DFT results

Ta4Ru3 intermetallic (P6/mmm) was studied in PET-OMat-S (machine-learned potential), where its elastic stiffness c44 equals 36.84 GPa, its polycrystalline Poisson's ratio ν (Hill average) equals 0.355, its polycrystalline P-wave velocity equals 4.630 km s⁻¹, its transverse acoustic velocity vT in polycrystalline form equals 2.197 km s⁻¹ and its θD from the mean sound velocity equals 288.6 K.

Within HSE06 hybrid DFT, Ta2RhCu intermetallic (P4/mmm) is found to have a formation energy per atom of -0.2 eV per atom.

Ga5AlN2P4 (P3m1) was studied in HISS, where its volume per atom equals 17 Å³/atom.

Within r2SCAN meta-GGA, In2Al3N5 (I-4m2) is found to have a formation energy per atom of -0.9 eV per atom.